First-principles data

| formula | case | functional | remark | nearest-neighbor distance from the molecule's Hf to inhibitor H [Å] | h(Hf) of the precursor above the uppermost heavy atom of the unperturbed layer [Å] | Bader net charge of the adsorbate [e] |
|---|---|---|---|---|---|---|
| bare Cu(111) slab | (cyclopentadienyl)trimethoxohafnium adsorbed on a full inhibitor layer of butanethiol (bound by BuSH → C4H9S* + ½ H2; 6.1 per nm²), less one molecule per cell,, 1.48 nm² cell | r²SCAN+rVV10 | - | 2.99 | 1.2 | -0.01 |
| bare W(110) slab | HfCl4 adsorbed on a full inhibitor layer of 1-octanethiol (bound by OctSH → C8H17S* + ½ H2; 6.1 per nm²), less one molecule per cell,, 1.48 nm² cell | r²SCAN+rVV10 | - | 3.14 | 1.5 | -0.05 |
| hydroxylated hexagonal La2O3(0001), with 10.0 OH per nm² | tetrakis(dimethylamido)hafnium adsorbed on a full inhibitor layer of aniline (bound by aniline + OH* → C6H6N* + H2O; 3.3 per nm²), 1.20 nm² cell | r²SCAN+rVV10 | the slab has a lower form; the surface has many forms, and lower ones may exist | 3.10 | 2.2 | 0.01 |
| amorphous SiO2 with 4.1×10¹⁴ OH/cm² | HfCl4 adsorbed on a full inhibitor layer of octylphosphonic acid (bound by OctPO3H2 + OH* → PC8H18O3* + H2O; 4.1 per nm²), 1.45 nm² cell | r²SCAN+rVV10 | one patch of a glass that a learned potential made; the slab has a lower form | 3.37 | 0.6 | 0.01 |
| bare TaN(100) (cubic, distorted) | HfCl4 adsorbed on a full inhibitor layer of ethanol (bound by EtOH → C2H5O* + ½ H2; 7.8 per nm²), 1.54 nm² cell | r²SCAN+rVV10 | its electronic state is in doubt; the ideal slab's distortion is peculiar to this cell | 3.19 | 3.6 | -0.01 |